Task: estimate the DFT-PBEsol result for one adsorbed V atom on an Rh(111) substrate (remark: the same calculation in r2SCAN+rVV10 missed its lab check on metal adatoms).
Answer: energy change on adsorbing an isolated atom on the surface (negative if bound) -5.960 eV

Task: estimate the ωB97M-V/SMD//B3LYP-D4 result for the third transition state in the aqueous cleavage of the Si-Si bond of SiH3-SiH3 (a cluster model of silicon) by HF2⁻ (2 further explicit waters, etchant at 1 mol/L, associative path; at this point: Si-F forms and 3 H transfers).
Answer: q_IAO(central Si) 1.08 e, IAO-derived partial atomic charge on the Si being displaced -0.29 e and WBI of the forming Si–F bond 0.20

Task: estimate the r²SCAN on r²SCAN+rVV10 geometries result for a Hf atom (bonded to 4 I, and to 3 N of the surface) of intact adsorbed HfI4 on fully NH-covered TiN(111), with NH on the N sites that continue the bulk lattice (1.08 nm⁻² coverage) (remark: an idealized termination).
Answer: ground-state Bader charge of Hf 2.22 e, net Bader charge of the core-ionized hafnium atom, core-hole charge included 1.96 e and extra electrons in the adsorbate's Bader volumes with the core hole relative to the ground state (overestimate of charge transfer) 0.90

Task: estimate the r²SCAN+rVV10 result for the Pt(111)/w-Al₀.₆₇Sc₀.₃₃N(0001)/Pt(111) capacitor in short circuit (8 cation planes thick, ordered alloy with zigzag chains of the rarer cation, fcc Pt strained to fit the film, abrupt single-domain model, with Sc in place of all the outermost cations at its top interface, polarized toward the top interface, at the interface that the polarization points away from) (remark: not checked against measurements).
Answer: 2D density of Al(film)···Pt(electrode) close contacts 21.7 per nm², minimum d(Al–Pt) across the interface (film Al, electrode Pt) 3.02 Å and interatomic distance averaged over Al(film)···Pt(electrode) contacts 3.06 Å

Q: What does ωB97M-V//ωB97X-D3(BJ) give for the gas-phase proton-transfer reaction W(NH₂)₃F₃ + NH₃ → W(NH₂)₄F₂ + HF (remark: this method missed its lab check on activation energies; the saddle lies below the separated products)?
A: The enthalpy of the singlet transition state relative to the separated reactants at 298 K is 81.5 kJ mol⁻¹.

Q: What does LAK on r²SCAN geometries give for an In atom (bonded to 6 O; 3.89 Å from the defect) at interstitial H (charge -1; as H on metal; nearest metals Zn at 1.6 Å, Zn at 1.7 Å, Zn at 3.2 Å, Zn at 3.2 Å and Zn at 3.2 Å) in amorphous In-Zn oxide (In:Zn = 1:2) (remark: such values missed their lab check, which had only other elements; a learned potential made the glass; usually not the lowest form at this charge)?
A: The ¹¹⁵In NMR quadrupolar coupling parameter C_Q is 171 MHz.

Task: estimate the PBE0-D3(BJ)/SMD//B3LYP-D4 result for the aqueous cleavage of the Si-N bond of SiCl(OH)2-NHSiH3 (a cluster model of nitride with leftover Cl) by HF with H3PO4 (3 further explicit waters, etchant at 1 mol/L, its parts already together, associative path) (remark: this method missed its lab check; ωB97M-V's Si-N barriers are far below those from measured etch rates).
Answer: Gibbs energy of activation at 25 °C taken as the largest increase from the reactants or any preceding minimum 50.5 kJ mol⁻¹ and lg(k/s⁻¹) per bond from Eyring theory at 25 °C and c(preassociated etchant) = 1 mol/L 3.9

Q: What does ωB97X-D3(BJ) give for the oxidative addition Rh(CH₂CHCH₂)(CO)₂(g) + SiH₂Cl₂(g) → Rh(CH₂CHCH₂)(SiH₂Cl)Cl(CO)₂(g) (remark: the path may end in a higher isomer of the product)?
A: The zero-point energy correction to the reaction enthalpy is 7.0 kJ mol⁻¹.

Task: estimate the optB86b-vdW on r²SCAN geometries result for interstitial Co in MoSi2 (I4/mmm) (remark: not checked against measurements; may not be converged with the cell's size).
Answer: solution energy of Co relative to bulk Co 1.93 eV

Q: What does DFT (r2SCAN) give for an O atom (of a hydroxyl; neighbours Ga at 1.86 Å (which has 4 O), In at 2.21 Å (6 O); H at 1.027 Å; 1.03 Å from the defect) at interstitial H (charge -1; as a hydroxyl; nearest metals Ga at 2.3 Å, Zn at 2.6 Å, In at 2.7 Å, Ga at 2.7 Å and Ga at 3.0 Å) in amorphous InGaZnO_x (In/Ga/Zn molar ratio 3/2/1) (remark: such values missed their lab check; a learned potential made the glass; it may ionize in a larger cell; metals trap two of the electrons, and in HSE06 such forms are almost never as stable as charge +1)?
A: The C_Q(¹⁷O) is 4.26 MHz and the EFG tensor asymmetry is 0.59.

Q: What does rev-vdW-DF2 give for SiH₂CH₃ adsorbed on the Si-terminated (110) face of Mo₃Si after preadsorption of 3.7 N(CH₃)₂ species per nm² (cell cross-section 1.35 nm^2) (remark: the layer rearranges into a higher form than its reference, and a lower one may exist; the search may have missed a lower arrangement of the layer)?
A: The shortest adsorbate-surface Si-Si bond length is 2.40 Å, the closest Si(ads)–Mo(surf) contact is 2.50 Å, the closest H(ads)–Mo(surf) contact is 1.79 Å, the adsorbate C–H bond length is 1.10 Å, the adsorbate C–Si bond length is 1.88 Å and the length of the longest Si-H bond within the adsorbed species is 1.77 Å.

Task: estimate the RPBE//r²SCAN+rVV10 result for the etch step *TiCl3 + HCl(g) → *TiCl3-Cl + H (on 1 Cl) (HCl splitting its H-Cl bond; once the site has reacted with 3 HCl) on adsorbate-free anatase TiO₂(001) (1.28 nm^2 surface supercell) (remark: not checked against measurements; a barrierless path may exist; a higher saddle may lie on the way; the saddle covers only a later part of the step; the surface is metastable, as it has a lower form).
Answer: reaction barrier with respect to the adsorbed reactant -0.03 eV, transition-state energy vs. reactants at infinite separation 0.12 eV and overall activation barrier (maximum energy increase from any state to a subsequent one) 0.15 eV